DFT results

Task: estimate the r2SCAN+rVV10 result for C2H4 on the clean bixbyite Y2O3(111) surface (undissociated, 0.52 molecules/nm²).
Answer: shortest C(adsorbate)-Y(surface) bond length 3.00 Å, largest Δd(C-C) on adsorption 0.007 Å and largest C-H bond length change, adsorbed minus free molecule 0.006 Å